Calculated properties

Within DFT-PBEsol, Pb10Mg2Te3Se6S3 (I4/mmm) (remark: doubtful: the cell and its end members may not have kept one structure) is found to have an energy of mixing from Pb5MgSe3S3 and Pb5MgTe3Se3 in the P4/mmm structure of 9.595 meV/atom. Within DFT-PBEsol, Pb5MgTeSe3S2 (I4mm) (remark: doubtful: the cell and its end members may not have kept one structure) is found to have an energy of mixing from Pb5MgSe3S3 and Pb5MgTe3Se3 in the P4/mmm structure of 9.936 meV/atom. Pb10Mg2Te5Se6S (I4mm) was studied in DFT (r2SCAN) (remark: doubtful: the cell and its end members may not have kept one structure), where its energy of mixing from Pb5MgSe3S3 and Pb5MgTe3Se3 in the P4/mmm structure equals 4.416 meV/atom.